Simulation summary

## amorphous SiO2 with 4.1 OH per nm², reaction O-H* + O-SiHMe(OEt)* → (O)2SiHMe* + EtOH (later ligand exchange; following O-H* + SiHMe(OEt)2 → O-SiHMe(OEt)* + EtOH; the grafted Si is bonded to one O of the surface), 1.45 nm² cell
r2SCAN+rVV10 results
remark: one patch of a glass that a learned potential made; the reference surface relaxed to a lower form
highest occupied level of the slab relative to the vacuum level before the reaction: -7.80 eV
position of the initial slab's lowest empty electronic state relative to E_vac: -1.56 eV
μ_z(TS) − μ_z(initial surface) per cell with z pointing out of the surface: -0.07 e Å